First-principles data

NbWTe5 (niobium tungsten telluride) (space group P2_1/m, no. 11)
functional: r2SCAN+rVV10
mean distance from the Te site to its first shell of neighbours: 2.834 Å

GeK2PbSnTe4 (space group Cm, no. 8)
functional: r2SCAN
mean distance from the Te site to its first shell of neighbours: 3.137 Å

Cu2ZrTe3 (copper zirconium telluride) (space group P2_1/m, no. 11)
functional: r2SCAN+D3(BJ)
mean distance from the Te site to its first shell of neighbours: 2.690 Å

BiBrCaTe2 (space group C2/m, no. 12)
functional: r2SCAN
mean distance from the Te site to its first shell of neighbours: 3.159 Å